crystal; symmetry; case; method; remark; result; observed
tetragonal strontium nickel molybdate (Sr2NiMoO6); I4/m; -; r2SCAN+U+rVV10, without spin-orbit coupling, averaged at 300 K, over all directions; -; mean hole mass 2.78 mₑ; -
BaPd2Bi2; P21/m; interstitial H; r2SCAN meta-GGA; -; "binding energy of one added H atom -0.25 eV; volume that one added H atom takes up 4.3 Å³; change of the cell's net moment with one H atom added 0.00 μB"; -
hexagonal Al3Hf2Pd; P63/mmc; -; r2SCAN meta-GGA; -; "spin polarisation of the current, negative for the minority spin -24 %; lowest plasma frequency of any direction 2.98 eV; highest plasma frequency of any direction 4.43 eV; resistivity times mean free path 15.8 10⁻¹⁶ Ω m²; resistivity times mean free path, along the best axis 10.3 10⁻¹⁶ Ω m²; resistivity times mean free path, along the worst axis 21.6 10⁻¹⁶ Ω m²"; -
monoclinic Ca2O8Ti3; C2/m; start: r²SCAN; GW (G0W0 from r2SCAN); -; computed band gap 4.9 eV; -
cubic AuBi8Pd8Y7(210) surface; F-43m; -; r2SCAN meta-GGA; perhaps lowered by a distortion; surface energy 1.0 J/m²; -
hexagonal Ag2Th; P6/mmm; -; r2SCAN meta-GGA; -; "density 10.83 g/cm³; energy above competing phases -40 meV/atom; cohesive energy 4.05 eV/atom; states at Fermi level 0.46 per eV per atom"; -
cubic LiMg3Rh2; Fd-3m; -; r2SCAN meta-GGA; -; "density 4.87 g/cm³; energy above competing phases 95 meV/atom; cohesive energy 3.26 eV/atom; states at Fermi level 0.31 per eV per atom"; -
Ag23Au(PO4)8; I-4; -; r2SCANh; -; volume 14 Å³ per atom; -
rhombohedral magnesium hexafluorostannate (MgSnF6); R-3; -; r2SCAN+rVV10; -; volume 13 Å³ per atom; -
hexagonal Al3C4Ti2(0001) surface; P63/mmc; -; r2SCAN meta-GGA; -; surface energy 1.6 J/m²; -
titania-II; -; -; HSE06 hybrid DFT; -; computed least direct gap 4.25 eV; TiO2 (anatase, I41/amd): smallest direct gap 3.5 eV
orthorhombic Ge4S3Te; Pmn21; -; r2SCAN+rVV10; -; net magnetic moment 0.0 μB per atom; -